Simulation summary

Compound; Space group; Case; Method; Remark; Result
amorphous oxide with a metal composition of In:Ga:Zn = 5:1:3; -; "H atom (neighbours In at 1.95 Å (which has 5 O), In at 2.05 Å (5 O), In at 2.19 Å (5 O); nearest O at 2.69 and 2.87 Å) at an O vacancy holding one H (charge +1; as H on metal; the missing O was bonded to 4 In; nearest metals In at 2.0 Å, In at 2.0 Å, In at 2.3 Å, In at 3.6 Å and In at 3.6 Å)"; HSE06 on r2SCAN geometries; "such values missed their lab check, which had only other elements; a learned potential made the glass; the sign means little, as η is near 1"; "C_Q (e²qQ/h) of ²H -0.034 MHz; asymmetry η_Q of the quadrupole coupling tensor 0.96"
zincblende gallium monoarsenide; F-43m; P in an interstitial position, defects of charge -1 at 1×10²⁰ cm⁻³, 300 K, single-mode relaxation time approximation, no scattering by free electrons or holes; PBEsol (partly with r2SCAN force constants) + T-matrix and Boltzmann transport; "the same calculation in r2SCAN missed its lab check on dopants that give free carriers; the defect's scattering is probably a little low; from a small supercell, whose images affect the defect strongly"; "phonon frequency f_50 at 50% of the accumulated κ_ph 1.2 THz; phonon mean free path at 50% cumulative thermal conductivity 80 nm"
bismuth at the coincidence-site-lattice interface between copper (111) and tantalum-terminated rock-salt TaN(111); -; area per solute 0.72 nm², supercell with 13:9 surface cells, rotation angle 13.9°, in-plane strains in TaN of -2.3% and -2.3%; PBEsol; "the same calculation in r2SCAN missed its lab check; an idealized interface, with no sites tried inside the TaN; the partner has distorted; the conductor would break within itself first"; Rice-Wang change in cleavage work per impurity atom (negative when embrittling), impurity left on the TaN side of the cleaved interface -3.38 eV
Ca/Ti co-substituted wurtzite Al0.67Sc0.33N with cation-site fractions of 2.08% Ca and 2.08% Ti; -; zero stress, single Al30Sc16TiCaN48 SQS, homogeneous polarization switching via the nonpolar h-BN-like phase; r2SCAN+rVV10; not checked against measurements; "polarisation switching barrier 76.1 meV per formula unit; energy difference between the reversed and initial states at fixed dopant positions 9.6 meV per formula unit; half of the polarisation reversal 2P_s along the c-axis 107.8 μC/cm²"
amorphous oxide with a metal composition of In:Ga:Zn = 1:3:6; -; O atom (bonded to 1 In, 1 Ga and 1 Zn at 1.82 to 2.06 Å) (the highest in coupling of 3 such), defect-free quenched configuration #7; LAK on r2SCAN geometries; "such values missed their lab check; a learned potential made the glass"; ¹⁷O NMR quadrupolar coupling parameter C_Q 5.18 MHz
H2C2O4-mediated scission of the Al–N bond of the AlN cluster model Al(OH)2(H2O)-NHAl(OH)2(H2O) in water; -; 3 added explicit waters, c(etchant) = 1 mol/L, via initial addition of the new group to the metal; r2SCAN-D4/SMD//B3LYP-D4; "this method missed its lab check; the metal has fewer neighbors than in many solids, so may react far more easily than its film; the metal may hold too few waters; ωB97M-V's barriers on metals are below measured ones; forms with a further bridge, which can be much lower, were left out"; "ΔG‡ at 25 °C (maximum rise in G from the reactants or any prior minimum) 68.5 kJ mol⁻¹; log10 of the Eyring rate constant per bond (s⁻¹) at 25 °C and 1 M etchant 0.8"
diffusion of the pair of substitutional Ge and a vacancy on Al sites along the Σ5 (310)[001] symmetric tilt grain boundary in L12 Al3Sc; -; -; r2SCAN; not checked against measurements; defect segregation energy with respect to bulk Al3Sc (negative = bound) -1.65 eV
C interstitial near the interface of SiO2 on the (0001) and (000-1) faces of 4H-SiC, model 3; -; d = 1.5 Å on the 4H-SiC side of interface 1 with SiO2, Si face (0001), bonding 2C+1Si (q = +2), 1C+3Si (q = -2); r2SCAN; "one site in one model; one charge is only metastable; its depth differs with its charge; the same calculation in HSE06 missed its lab check"; (-1/-2) charge transition level above the VBM of 4H-SiC 2.66 eV
polar orthorhombic (Pca21) ZrO2 with N on 3.12% of the anion sites and compensating vacancies on 1.56% of the O sites; -; (001) film at 0% biaxial strain, Zr32O61N2 cell, uniform polarization reversal with oxygen crossing the cation planes, through Pbcm; PBEsol; not checked against measurements; "polarisation switching barrier 151.4 meV per formula unit; energy difference between the reversed and initial states at fixed dopant positions 16.8 meV per formula unit; half of the polarisation reversal 2P_s along the c-axis 66.2 μC/cm²"
surface reaction AlCl(a) → Al(a) + Cl(a) over Al/Rh-terminated RhAl(110) precovered by P at 7.9 per nm²; -; surface cell area 1.01 nm²; harmonic transition-state theory on rev-vdW-DF2; "this method missed its lab check on clean surfaces' barriers; the layer has a lower arrangement that the search missed; the barrier may be too high, as the path starts above the reactants' lowest state; the surface itself rearranges; counts from the reactant's rearranged layer; the top may be too high, as its layer is in a higher form than the reactant's; the search may have missed a lower arrangement of the layer"; log10 of the reaction probability per gas-surface collision at 300 °C -2.2
gas-phase formation of Re(NH2NH)Cl4 and HCl from ReCl5 and N2H4 by protonolysis; -; -; transition-state theory with Eckart tunneling on r2SCAN-D4//ωB97X-D3(BJ); "the same calculation in ωB97M-V missed its lab check on rates; overstated, as the saddle lies below the reactants; strong spin-orbit coupling is left out"; "common logarithm of the high-pressure limiting rate coefficient in cm³ molecule⁻¹ s⁻¹ at 100 °C -9.4; common logarithm of the high-pressure limiting rate coefficient in cm³ molecule⁻¹ s⁻¹ at 200 °C -9.4; common logarithm of the high-pressure limiting rate coefficient in cm³ molecule⁻¹ s⁻¹ at 300 °C -9.9; common logarithm of the high-pressure limiting rate coefficient in cm³ molecule⁻¹ s⁻¹ at 400 °C -10.4"
bare (100)-oriented ZrN surface; -; ordered monolayer of the amine C4H11N (R-NH2 → RNH2*, R = butyl), 3.18 molecules/nm², 1 per cell; rev-vdW-DF2; "this kind of calculation missed its lab check; such changes were mostly too negative; its size may be too small, as electrons can leak through the layer"; work function shift ΔΦ on coating -1.03 eV